Computed values

## tetragonal magnesium tin oxide MgSn5O6 (P4mm, No. 99), under 1.5 GPa
HSE06@PBE results
calculated energy band gap: 0.81 eV

## Ca3NiMnO6 (R-3c), -2.4% biaxial strain in the (11-20) plane
MACE-MPA-0 (machine-learned potential) results
remark: not the ground state
energy relative to the unstrained structure: 10.97 meV per atom
half-trace of the in-plane stress tensor (compression negative): -6.442 GPa

## GaAl4As5 (I-4m2), +1% uniaxial strain along [110]
DFT (PBEsol) results
direction-averaged hole mass m_h (harmonic mean): 0.211 m_0
energy relative to the unstrained structure: 0.510 meV per atom
uniaxial stress σ (positive in tension): 0.744 GPa

## tetragonal lanthanum rhodium gallium germanide La2RhGa4Ge2 (I4/mmm, No. 139)
DFT (PBEsol) results
c33: 169.9 GPa
c44: 42.19 GPa
Poisson's ratio (Voigt–Reuss–Hill average): 0.255
speed of sound (longitudinal, polycrystalline): 4.548 km s⁻¹
polycrystalline transverse sound velocity: 2.607 km s⁻¹
Debye temperature (elastic): 314.6 K

## VSe (P63/mmc)
DFT (r2SCAN) results
remark: not the ground state
lattice constant a: 3.789 Å
c-axis length: 6.199 Å
density: 5.598 g cm⁻³
mean nearest-neighbour distance: 2.681 Å
distance from vanadium to the closest atom in its first coordination shell: 2.681 Å
d_max from V to its first coordination shell: 3.099 Å
expt.: a = 3.66, c = 5.95 Å (NiAs type, 298 K)

## Y2Cu2In (P4/mbm), +0.8% uniaxial strain along [110]
hybrid DFT (HSE06) results
volume per atom: 21.5 Å³ per atom

## triclinic C10H18Br2N4S2Sn (P-1, No. 2)
GAM results
remark: doubtful: it includes the strain energy of another functional's geometry
ΔH_f: -0.21 eV atom⁻¹

## rhombohedral tantalum aluminum sulfide Ta3Al2S6 (R32, No. 155)
PET-MAD-S 1.6 (machine-learned potential) results
bulk modulus: 67 GPa